Calculated properties

compound  symmetry  case  theory  remark  result  experiment
hcp Fe  P63/mmc  -  GGA-PBEsol  -  density 9.462 g/cm³; mean distance to the nearest neighbour 2.377 Å; lattice constant a 2.428 Å; lattice constant c 3.840 Å; mean distance from the Fe site to its 12 nearest neighbours 2.402 Å  Fe (α (bcc), Im-3m): density 7.86 g/cm³
fluorite-type Al2Cu  Fm-3m  started as I4/mmm  GGA-PBEsol  -  density 4.130 g/cm³; mean distance to the nearest neighbour 2.485 Å; lattice constant a 5.739 Å; shortest distance from Cu to another atom 2.485 Å  Al2Cu (khatyrkite, I4/mcm): density 4.42 g/cm³ (calculated from X-ray cell, natural crystal with minor Zn)
CdCu3SnSiO8  R3m  -  GGA-PBEsol  -  density 6.120 g/cm³; mean distance to the nearest neighbour 1.863 Å; lattice constant a 5.772 Å; lattice constant c 16.30 Å; mean distance from the Cu site to its 6 nearest neighbours 2.159 Å  -
Ga  Fmmm  -  PBE+D3(BJ)  -  density 6.228 g/cm³; mean distance to the nearest neighbour 2.679 Å; lattice constant a 3.871 Å; lattice constant b 3.906 Å; lattice constant c 9.837 Å; mean distance from the Ga site to its 3 nearest neighbours 2.726 Å  Ga (orthorhombic, Cmce): density 5.904 g/cm³
ordered Al0.5In0.5N  R-3m  -  GGA-PBEsol  -  density 6.762 g/cm³; mean distance to the nearest neighbour 2.139 Å; lattice constant a 3.076 Å; lattice constant c 15.27 Å; mean distance from the Al site to its 6 nearest neighbours 2.090 Å  -
ordered Sn0.5Si0.5  P21  -  GGA-PBEsol  -  density 5.315 g/cm³; mean distance to the nearest neighbour 2.549 Å; lattice constant a 6.268 Å; lattice constant b 6.937 Å; lattice constant c 6.329 Å; β of the conventional cell 90.02 °  -
Sr2TiZnO6  P4/mmm  -  GGA-PBEsol  -  density 5.368 g/cm³; mean distance to the nearest neighbour 2.094 Å; lattice constant a 5.523 Å; lattice constant c 3.899 Å; mean distance from the Zn site to its 6 nearest neighbours 1.977 Å  -
Li3TaTe4  Pm-3m  -  GGA-PBEsol  -  density 5.949 g/cm³; mean distance to the nearest neighbour 2.918 Å; lattice constant a 5.836 Å; mean distance from the Ta site to its 6 nearest neighbours 2.918 Å  -
HfVO4  P4/mmm  -  GGA-PBEsol  -  density 8.419 g/cm³; mean distance to the nearest neighbour 2.090 Å; lattice constant a 3.453 Å; lattice constant c 4.854 Å; mean distance from the V site to its 8 nearest neighbours 2.080 Å  -
Zr3Mo3C2N4  P3m1  -  r²SCAN  -  density 7.756 g/cm³; mean distance to the nearest neighbour 2.236 Å; lattice constant a 3.043 Å  -
ordered Ta0.25Nb0.75Sb  Fdd2  -  GGA-PBE  -  density 9.161 g/cm³; mean distance to the nearest neighbour 2.805 Å; lattice constant a 7.441 Å; lattice constant b 7.514 Å; lattice constant c 24.55 Å  -
zinc-blende HgSe  F-43m  +3% biaxial strain in the (001) plane  GGA-PBEsol  -  density 7.908 g/cm³; mean distance to the nearest neighbour 2.675 Å; shortest distance from Se to its first shell of neighbours 2.675 Å; longest distance from Se to its first shell of neighbours 2.675 Å; strain normal to the (001) plane -4.648 %  unstrained HgSe (tiemannite, F-43m): density 8.266 g/cm³
Sc2CO  P-6m2  -  GGA-PBE  -  density 3.447 g/cm³; mean distance to the nearest neighbour 2.201 Å; lattice constant a 3.812 Å; lattice constant c 4.513 Å; mean distance from the Sc site to its 5 nearest neighbours 2.223 Å  -
fcc Co  -  +2.4% biaxial strain in the (001) plane  GGA-PBE  -  density 8.763 g/cm³; mean distance to the nearest neighbour 2.488 Å; shortest distance from Co to its first shell of neighbours 2.488 Å; longest distance from Co to its first shell of neighbours 2.555 Å; strain normal to the (001) plane -3.014 %  unstrained Co (α, fcc, Fm-3m): density 8.7 g/cm³ (high-temperature phase)
CsLiTa2O6  Fm-3m  -  GGA-PBEsol  -  density 7.652 g/cm³; mean distance to the nearest neighbour 2.175 Å; lattice constant a 8.036 Å; mean distance from the Cs site to its 12 nearest neighbours 2.841 Å  -
Ga4Te2SeS  P3m1  -  PBE+D3(BJ)  doubtful  density 5.063 g/cm³  -
In3Ga3NSb5  Cm  -  GGA-PBE  -  density 5.591 g/cm³; mean distance to the nearest neighbour 2.505 Å; lattice constant a 14.31 Å; lattice constant b 4.370 Å; lattice constant c 12.26 Å; β of the conventional cell 114.4 °  -
MgSiN2  P-6m2  -  GGA-PBE  -  density 3.320 g/cm³; mean distance to the nearest neighbour 1.970 Å; lattice constant a 3.411 Å; lattice constant c 3.991 Å; mean distance from the Mg site to its 5 nearest neighbours 1.980 Å  MgSiN2 (Pna21): density 3140 kg/m³ (ceramic, 300 K)
Sn4SSe3  Pm  -  rev-vdW-DF2  -  density 5.785 g/cm³; mean distance to the nearest neighbour 2.740 Å; lattice constant a 4.449 Å; lattice constant b 4.151 Å; lattice constant c 11.56 Å; β of the conventional cell 90.08 °  -
TaMoO4  P21/c  -  GGA-PBEsol  -  density 8.928 g/cm³; mean distance to the nearest neighbour 2.014 Å; lattice constant a 5.045 Å; lattice constant b 5.013 Å; lattice constant c 5.016 Å; β of the conventional cell 91.67 °  -
GeTi3O8  P312  -  r²SCAN  -  density 2.071 g/cm³; mean distance to the nearest neighbour 1.774 Å; lattice constant c 19.06 Å; mean distance from the Ti site to its 4 nearest neighbours 1.804 Å  -
In3Al2P2As3  R3m  -  r²SCAN  -  density 4.538 g/cm³; mean distance to the nearest neighbour 2.491 Å; lattice constant a 4.138 Å; lattice constant c 50.73 Å; mean distance from the Al site to its 4 nearest neighbours 2.483 Å  -
InAsO4  Cmcm  -  LDA  -  density 5.579 g/cm³; lattice constant a 5.540 Å; lattice constant b 8.032 Å; lattice constant c 6.789 Å  -
zinc-blende ZnSe  F-43m  -1.5% biaxial strain in the (110) plane  GGA-PBEsol  -  density 5.448 g/cm³; mean distance to the nearest neighbour 2.421 Å; shortest distance from Se to its first shell of neighbours 2.421 Å; longest distance from Se to its first shell of neighbours 2.433 Å; strain normal to the (110) plane 1.211 %  unstrained ZnSe (F-43m): density 5.26 g/cm³ (300 K)